Calculated properties

hydroxylated w-ZnO(0001) with a bridging OH coverage of 5.6 nm⁻², C atom (in C7H19N2Sn; bonded to 3 H and N; one of 4 alike) of the adsorbed product of the step O-H* + Sn(iPr)(NMe2)3 → O-Sn(iPr)(NMe2)2* + HNMe2, coverage 0.92 per nm²; HSE06 ΔSCF on r2SCAN+rVV10 geometries (remark: its lab check passed, but had no case like this; the slab has an unscreened polarization field; the slab's own field lowers the top's lines by roughly 0.2 eV against the substrate's; the product may have lower forms); core-level C 1s binding energy (from the vacuum level of the adsorbate-free surface, calibrated to one measured line): 288.95 eV
amorphous phase of In-Ga-Zn-O with 3:2:1 cation stoichiometry, In atom (bonded to 6 O; 2.66 Å from the defect) at interstitial H (charge -1; as H on metal; nearest metals In at 1.8 Å, In at 1.9 Å, In at 2.7 Å, In at 3.0 Å and Zn at 3.2 Å); r2SCAN (remark: such values missed their lab check, which had only other elements; a learned potential made the glass; usually not the lowest form at this charge); quadrupole coupling C_Q of ¹¹⁵In: 357 MHz; field-gradient asymmetry η: 0.64
layered hexagonal (held flat) Al0.67Sc0.33N with Ca on 2.08% of the cation sites and Si on 2.08% of the cation sites, stress-free, one quasi-random Al30Sc16SiCaN48 cell; HSE06 on r2SCAN+rVV10 geometries (remark: this method missed its lab check); calculated band gap (counting any defect levels): 2.82 eV
bare (0001)-oriented cobalt surface, Cl atom (in ClMoO2; bonded to Mo) of the adsorbed product of the step MoO2Cl2 → MoO2Cl* + Cl*, coverage 1.19 per nm²; r2SCAN ΔSCF on r2SCAN+rVV10 geometries (remark: not checked against measurements; the product may have lower forms); core-level Cl 2p3/2 binding-energy shift (relative to Cl bonded to Mo in gaseous MoO2Cl2, after adding the adsorbate-free surface's work function): -3.13 eV; initial-state part of the Cl 2p3/2 shift (relative to Cl bonded to Mo in gaseous MoO2Cl2, after adding the adsorbate-free surface's work function): -0.67 eV; final-state (screening) part of the Cl 2p3/2 shift (relative to Cl bonded to Mo in gaseous MoO2Cl2, after adding the adsorbate-free surface's work function): -2.46 eV
amorphous phase of In-Ga-Zn-O with 2:3:1 cation stoichiometry, Ga atom (bonded to 4 O at 1.80 to 1.90 Å), defect-free, quenched sample 6; LAK on r2SCAN geometries (remark: such values missed their lab check; a learned potential made the glass); quadrupole coupling C_Q of ⁷¹Ga: 27.6 MHz
amorphous phase of TiO₂, reaction Ti-O + CH3OH → Ti-OCH3 + H-O of one molecule with one Ti-O bond, at one 1.95 Å bond picked as typical, with the attacked Ti bonded to 6 O, and the leaving O to 3 Ti at angles of 107° and 135° to the bond; r2SCAN+rVV10 (remark: a learned potential made the glass; other bonds change too; the attacked bond doesn't fully break); zero-point correction to the reaction energy (from the free gas and the empty glass): 0.13 eV
m-HfO₂, defect pair of a sulfur-on-oxygen substitution and an aluminum-on-hafnium substitution, charge +3, at a 3-fold site of O, C1 symmetry; PBEsol at r2SCAN's lattice; mean distance from S to 2 O neighbours (for the defect's S): 1.591 Å
a-InGaZnO₄ terminated by OH at an areal density of 6.9 nm⁻², band of the twist of SiH2 bonded to two O (mixed with the bend of OH bonded to two Zn; one mode per cell) at the reacting site after the step O-H* + O-SiH3* → (O)2SiH2* + H2 (earlier: SiH3(NiPr2) binds at O-H and loses NiPr2 as HNiPr2), 1.2 nm² cell; PBEsol (remark: not checked against measurements; one small patch, and a learned potential made the glass; the product may have lower forms); infrared intensity (per cell, field normal to the surface): 0.2 km/mol
one Hf adatom at the A step of Ir(111), the step with a square microfacet; transition-state theory on r2SCAN+rVV10 (remark: this method missed its lab check on barriers); rate per path of hopping on the terrace (25 °C): 52000 s⁻¹; rate per path of hopping on the terrace (100 °C): 1.8e+06 s⁻¹; rate per path of hopping on the terrace (250 °C): 9.8e+07 s⁻¹; rate per path of hopping on the terrace (400 °C): 9e+08 s⁻¹
TaC (Fm3̄m), iridium diffusion by exchange with a vacancy, on C's site, paired with a vacancy of C; optB86b-vdW on r2SCAN geometries (remark: the same calculation in r2SCAN missed its lab check); activation energy of diffusion at a fixed vacancy concentration: 2.90 eV
Si0.5Ge0.5(100)-(2×1), with one Cl on each dimer atom, etch step (*Si)SiCl3 → *SiCl + SiCl2(g) (SiCl2 leaving; once the site has reacted with 2 HCl), at the Si that starts bonded to Cl at 2.04, Cl at 2.04, Cl at 2.04 and Si at 2.38 Å, whose 2.04 Å bond breaks, whose 2.38 Å bond breaks, 1.22 nm² cell; r2SCAN+rVV10 (remark: includes the strain of a crowded layer; may include the relief of strain in an etched pit; one random arrangement of the alloy); change in the cell's outward dipole (after the step, with any gaseous product gone, from the surface before the step): -0.03 e Å
elementary step H₂O* + I* → HI* + OH* on Si/Ti-terminated Ti₅Si₃(0001); rev-vdW-DF2 (remark: this method missed its lab check; the program warned about an electronic state; only an estimate, as no saddle converged); activation barrier from the separately adsorbed reactants: 1.45 eV
protonolysis reaction BF₂CH₃(g) + HF(g) → BF₃(g) + CH₄(g); PBE0-D3(BJ)//ωB97X-D3(BJ); reaction enthalpy at 298 K: -120.8 kJ/mol
Al(CH₃CH(CH₂)CH₃)(Me-amd)_ad → Al(Me-amd)_ad + CH₃CH(CH₂)CH₃_ad on a RuAl(110) slab with a mixed Al/Ru top layer, Me-amd: N,N'-dimethylacetamidinate; harmonic transition-state theory on r2SCAN+rVV10//rev-vdW-DF2 (remark: the same calculation in rev-vdW-DF2 missed its lab check on barriers; the slab's lower magnetic state isn't used); log10 of the forward rate constant in s⁻¹ (200 °C): 9.3; log10 of the forward rate constant in s⁻¹ (300 °C): 10.1; log10 of the forward rate constant in s⁻¹ (400 °C): 10.6; log10 of the backward rate constant in s⁻¹ (300 °C, per site at unit coverages): 7.6
AlH₂Br on aluminum-terminated D0₂₃-structured ZrAl₃(110); r2SCAN+rVV10//rev-vdW-DF2 (remark: the same calculation in rev-vdW-DF2 missed its lab check); adsorption energy (negative if bound): -2.45 eV; formation energy (against Al(s), HBr(g) and H2(g)): -2.55 eV
thermal ALD of Mo₅Si₃ on Si-terminated Mo₅Si₃(110) using MoF₅ and then SiH₂Cl₂, doses: 10 Pa for 2 s then 100 Pa for 10 s, with 5 s purges; a mean-field microkinetic model on optB88-vdW//rev-vdW-DF2 (worse than guessing on published processes) (remark: this model missed its lab check; growth from the precursor alone may be false; some by-products' volatility is assumed; saturation is unsure, as dense layers rebuild the surface; no growth of Mo5Si3, with solid MoCl2 favoured; that may be false, as this functional puts deposition too far uphill; a gap in growth may be false, as a full layer can jam in the model); net Mo growth per cycle (300 °C): 0.00 atoms/nm²; net Si growth per cycle (300 °C): 0.00 atoms/nm²